Calculated properties

Calculations on MgLi<sub>2</sub>Sn [Fm-3m, cubic] with LAK (remark: doubtful: it includes the strain energy of another functional's geometry) yield an E<sub>f</sub> of -0.28 eV atom⁻¹. With DFT-PBEsol, we obtain for CdZnGe<sub>2</sub>O<sub>6</sub> [R3, rhombohedral] an E<sub>f</sub> of -1.60 eV atom⁻¹. Measurements on InS (Pnnm) find a formation enthalpy of -138.1 kJ/mol (298.15 K). With PBE+D3(BJ), we obtain for indium monosulfide (InS) [F-43m, cubic] an E<sub>f</sub> of -0.30 eV atom⁻¹. With PET-OMAD-S (machine-learned potential), we obtain for CaCd<sub>2</sub>Sb<sub>2</sub> [P-3m1, trigonal] an E<sub>f</sub> of -0.46 eV atom⁻¹.